Simulation summary

Sr2CdSn3O9 (space group P4/mmm), at 4.5 GPa; r2SCAN meta-GGA; V/N: 12.9 Å3/atom
Fe7Co5Ni2 (space group No. 10); MACE-MPA-0 (machine-learned potential); ΔEf: -0.02 eV atom⁻¹